First-principles data

Formula  Space group  System  Functional  Remark  Result
titanium niobium tungsten nitride (TiNbWN3)  Cm, #8  -  DFT (LDA)  -  calculated energy band gap 0.00 eV
intermetallic Zr2VTa  R-3m, #166  -  PBEsol+DMFT  not the ground state  maximum long-time d-shell magnetic moment in the paramagnetic phase 1.923 Bohr magnetons; max. instantaneous d moment 2.569 Bohr magnetons
barium copper silver oxide (Ba2Cu3AgO4)  C2/m, #12  -  DFT (r2SCAN)  -  lowest Γ-point phonon frequency excluding acoustic modes (imaginary reported as negative) 26.91 1/cm; one-third of the trace of the high-frequency dielectric tensor 5.498; zero-frequency electronic refractive index (directional average) 2.345
Al2AsBi3Ga2  P3m1, #156  on the lattice of Ga2Al2AsSb3  r2SCAN+SOC  -  density of electronic states g(E) within roughly 0.2 eV on either side of the Fermi level 0.056 states/eV per atom
Cs3FO4S  P-43m, #215  -  DFT (r2SCAN)  -  lowest Γ-point phonon frequency excluding acoustic modes (imaginary reported as negative) -35.93 1/cm
tin hafnium oxide (Sn2HfO4)  P42/mbc, #135  -  r2SCAN+rVV10  -  cell volume per atom 16.9 Å³/atom
titanium aluminum nitride (Ti3AlN4)  Pm-3m, #221  -  DFT (LDA)  -  cell volume per atom 9.0 Å³/atom
intermetallic SrCaIn2Sn8  C2/m, #12  -  optB88-vdW  -  density of electronic states g(E) within roughly 0.4 eV on either side of the Fermi level 0.442 states/eV per atom
As3Co4S4Sb  P1, #1  -  DFT (r2SCAN)  -  highest Γ-point phonon frequency of the simulation cell 408.6 1/cm; mixing energy relative to CoAsS and CoSbS in the Pca21 structure 20.23 meV/atom
indium gallium aluminum arsenide (In2Ga2AlAs5)  I-4m2, #119  -0.8% biaxial strain in the (001) plane  hybrid DFT (HSE06)  -  cell volume per atom 24.8 Å³/atom
magnesium mercury zinc sulfide (MgHg2Zn2S5)  R3m, #160  -  MGGAC  -  calculated energy band gap 1.69 eV
intermetallic Gd3CoSn  Pm-3m, #221  -  mBEEF  -  density of electronic states g(E) within roughly 0.2 eV on either side of the Fermi level 0.659 states/eV per atom; spin polarization ratio near the Fermi energy 53.07 %; maximum local spin moment 7.064 Bohr magnetons
lanthanum iron aluminum carbide (La2Fe2Al2C)  C2/m, #12  +0.8% biaxial strain in the (001) plane  hybrid DFT (HSE06)  -  density of electronic states g(E) within roughly 0.2 eV on either side of the Fermi level 0.338 states/eV per atom; strain energy E_s 1.262 meV/atom; mean in-plane stress σ_∥ (positive = tensile) 1.244 GPa
intermetallic Zr2TiRh9  P-3m1, #164  -  DFT (r2SCAN)  -  cell volume per atom 14.8 Å³/atom
Br3Cs2FH2  Fmm2, #42  -  ωB97X  -  calculated lowest direct band-gap energy E_dir 9.216 eV
OsGe  P213  -  DFT-PBEsol  -  lowest Γ-point phonon frequency excluding acoustic modes (imaginary reported as negative) 94.70 1/cm